Simulation summary

Q: What does r2SCAN give for fluorite-type americium dioxide (remark: without LO-TO splitting)?
A: The highest optical phonon frequency at Γ is 440 1/cm.

Q: What does HSE06 give for BaCa3Ni6Cu2 [R3m]?
A: The cell volume per atom is 16.4 Å^3/atom.

Q: What does PBEsol give for TiHf2TaSi4 [Pmmm, no. 47]?
A: The heat of formation is -0.48 eV/atom.

Task: estimate the HSE06 result for HfTiFe3Sb2 [R3m] (remark: doubtful: two programs disagree under PBEsol).
Answer: optical constant k at λ = 589 nm 0.653

Task: estimate the PET-OMat-S (machine-learned potential) result for MoCu8 [I4/mmm, no. 139].
Answer: cell volume per atom 12.4 Å^3/atom

Q: What does PET-OMat-S (machine-learned potential) give for Mg4Cd4Te3SSe4 [P1, no. 1]?
A: The heat of formation is -0.71 eV/atom.

Task: estimate the WC result for NaLaPb2O6 [P4/mmm, no. 123].
Answer: near-Fermi-level density of states (DOS, window half-width ≈ 0.2 eV) 0.216 states/eV per atom

Q: What does GW (G0W0@PBEsol) give for Mo3Rh [Pm-3n, no. 223]?
A: The near-Fermi-level density of states (DOS, window half-width ≈ 0.2 eV) is 1.127 states/eV per atom.

Q: What does r2SCAN give for Ag3Cu3P2S8 [P1, no. 1]?
A: The cell volume per atom is 19.1 Å^3/atom.

Q: What does B3LYP give for C2H4S2 [Pna21, no. 33]?
A: The computed Eg is 3.54 eV.

Task: estimate the r2SCAN result for Mg5STe4 [Imm2, no. 44].
Answer: conduction-band effective mass 0.25 m₀

Q: What does r2SCAN give for La2GaAl2Sn [Imm2, no. 44]?
A: The calculated density is 5.598 g cm⁻³ and the average nearest-neighbor distance ⟨dNN⟩ is 2.792 Å.